KV2F5 [Imm2] | r2SCAN+U | density ρ 2.77 g/cm^3 | energy above the convex hull of competing phases 246 meV/atom
SrN [C2/m] | DFT (r2SCAN) | density ρ 3.95 g/cm^3 | energy above the convex hull of competing phases -11 meV/atom | cohesive energy (E_coh) 3.97 eV atom⁻¹
Pt2Be [I4/mmm] | DFT (r2SCAN) | density ρ 17.44 g/cm^3 | energy above the convex hull of competing phases -11 meV/atom | cohesive energy (E_coh) 5.64 eV atom⁻¹ | electronic density of states at the Fermi level N(EF) 0.33 per eV per atom
L21 TiMnCo2 | DFT (PBE) | density ρ 7.35 g/cm^3 | energy above the convex hull of competing phases -36 meV/atom | cohesive energy (E_coh) 5.09 eV atom⁻¹ | electronic density of states at the Fermi level N(EF) 0.53 per eV per atom